First-principles data

Calculations on the third intermediate in the aqueous cleavage of the Ge-O bond of Ge(OH)F2-OSiH3 (a cluster model of SiGe's oxide) by HF with H3O⁺ (3 further explicit waters, etchant at 1 mol/L, its parts already together, associative path; at this point: adduct) with ωB97M-V/SMD//B3LYP-D4 yield a Ge–O(leaving group) Wiberg bond index of 0.41, a q_IAO(central Ge) of 1.84 e and an IAO charge on the leaving O of -0.81 e.

With ωB97M-V/SMD//B3LYP-D4, we obtain for the intermediate in the aqueous cleavage of the Ge-O bond of Ge(OH)3-OSiH3 (a cluster model of SiGe's oxide) by F⁻ (no further explicit waters, etchant at 1 mol/L, associative path; at this point: adduct) a Ge–O(leaving group) Wiberg bond index of 0.58, a q_IAO(central Ge) of 1.75 e, an IAO charge on the leaving O of -1.02 e and a Wiberg index of the Ge–F bond just formed of 0.44.

With ωB97M-V/SMD//B3LYP-D4, we obtain for the third transition state in the aqueous cleavage of the Ge-O bond of Ge(OH)3-OSiH3 (a cluster model of SiGe's oxide) by HF (2 further explicit waters, etchant at 1 mol/L, associative path; at this point: Ge-O breaks) a Ge–O(leaving group) Wiberg bond index of 0.11, a q_IAO(central Ge) of 1.81 e and an IAO charge on the leaving O of -0.90 e.

Calculations on the second transition state of water attack on the SiGe model cluster GeH(SiH3)2-OH in aqueous solution (Ge–O cleavage pathway) (3 further explicit waters, in pure water, associative path; at this point: Ge-O breaks and 2 H transfers) with ωB97M-V/SMD//B3LYP-D4 yield a Ge–O(leaving group) Wiberg bond index of 0.27, a q_IAO(central Ge) of 0.43 e and an IAO charge on the leaving O of -0.73 e.

Calculations on the transition state in the aqueous cleavage of the Ge-O bond of GeH(SiH3)2-OH (a cluster model of SiGe) by H2O2 (keeping its O-O bond) (3 further explicit waters, etchant at 1 mol/L, direct path with no adduct; at this point: Ge-O forms, Ge-O breaks and 4 H transfers) with ωB97M-V/SMD//B3LYP-D4 yield a Ge–O(leaving group) Wiberg bond index of 0.49, a q_IAO(central Ge) of 0.48 e, an IAO charge on the leaving O of -0.90 e and a WBI(Ge–O, forming) of 0.31.

With ωB97M-V/SMD//B3LYP-D4, we obtain for the third transition state in the aqueous cleavage of the Ge-O bond of GeF3-OSi(OH)3 (a cluster model of a silicate of Ge) by F⁻ (3 further explicit waters, etchant at 1 mol/L, associative path; at this point: 2 H transfers) a Ge–O(leaving group) Wiberg bond index of 0.45, a q_IAO(central Ge) of 1.83 e and an IAO charge on the leaving O of -0.93 e.

Calculations on the first intermediate in the aqueous cleavage of the Ge-O bond of Ge(OGeH3)2(OH)-OGeH3 (a cluster model of GeO2) by F⁻ (3 further explicit waters, etchant at 1 mol/L, associative path; at this point: adduct) with ωB97M-V/SMD//B3LYP-D4 yield a Ge–O(leaving group) Wiberg bond index of 0.69, a q_IAO(central Ge) of 1.71 e, an IAO charge on the leaving O of -0.92 e and a Wiberg index of the Ge–F bond just formed of 0.41.

Calculations on the first intermediate of Ge–O bond scission in Ge(OH)3-OGe(OH)3 (GeO2 cluster model) by H3PO4 in water (4 further explicit waters, etchant at 1 mol/L, associative path; at this point: adduct) with ωB97M-V/SMD//B3LYP-D4 yield a Ge–O(leaving group) Wiberg bond index of 0.66, a q_IAO(central Ge) of 1.74 e and an IAO charge on the leaving O of -0.91 e.

With ωB97M-V/SMD//B3LYP-D4, we obtain for the second intermediate in the aqueous cleavage of the Ge-O bond of GeF3-OSi(OH)3 (a cluster model of a silicate of Ge) by acid hydrolysis with H3O⁺ (3 further explicit waters, etchant at 1 mol/L, associative path; at this point: adduct) a Ge–O(leaving group) Wiberg bond index of 0.63, a q_IAO(central Ge) of 1.85 e and an IAO charge on the leaving O of -1.00 e.

Calculations on the second transition state in the aqueous cleavage of the Ge-O bond of GeH(GeH3)2-OH (a cluster model of germanium) by water (3 further explicit waters, in pure water, associative path; at this point: Ge-O breaks and 2 H transfers) with ωB97M-V/SMD//B3LYP-D4 yield a Ge–O(leaving group) Wiberg bond index of 0.27, a q_IAO(central Ge) of 0.51 e and an IAO charge on the leaving O of -0.73 e.